Simulation summary

Solute Ta atoms in hafnium diboride (No. 191) (chemical potentials bounded by the elemental phases or spontaneous vacancy formation, competing compounds not considered) was studied in RPBE on r²SCAN geometries (remark: the same calculation in r2SCAN missed its lab check; may not be converged with the cell's size; this route is in doubt), where its activation energy for Hf-vacancy-mediated diffusion at equilibrium under Hf-rich conditions, referenced to the most stable site equals 11.02 eV and its equilibrium activation energy for diffusion by the Hf vacancy mechanism, relative to its most stable site (B-rich limit) equals 8.09 eV.